fluorite-type titanium hydride, +2% biaxial strain in the (001) plane by GGA-PBEsol => bulk resistivity × MFP, c direction 13.69 10⁻¹⁶ Ω m², strain energy -2.305 meV/atom, average in-plane stress (tensile positive) -0.854 GPa
InGaAlP3 (P3m1), +2.4% uniaxial strain along [0001], other dimensions held by GGA-PBEsol => average nearest-neighbor distance 2.414 Å, shortest Ga–X distance (X in the first shell) 2.399 Å, largest Ga–ligand distance in the first coordination shell 2.414 Å
half-Heusler LuNiSb by DFT-LDA (remark: doubtful: the gap is so narrow that the bands may be inverted) => electron effective mass 0.67 m_0
GaAl2AsSb2 (Cm) by DFT-LDA => mean atomic volume 26.1 A^3/atom
graphite (carbon) (P63/mmc), +3% shear strain between [1-100] and [11-20] by GFN1-xTB (tight binding) => strain energy 9.448 meV/atom, shear component of the stress tensor 12.09 GPa
AlB2-type vanadium diboride, +1.5% uniaxial strain along [11-20] by r²SCAN (remark: without LO-TO splitting) => top zone-centre optical mode 926 cm-1
NiWMoAl (F-43m) by r²SCAN => polycrystalline longitudinal sound velocity 5.338 km s⁻¹, polycrystalline shear wave velocity 2.417 km s⁻¹, Debye temperature derived from elastic moduli 334.6 K
WRu2Al (Fm-3m) by DFT-LDA (remark: without LO-TO splitting) => top zone-centre optical mode 317 cm-1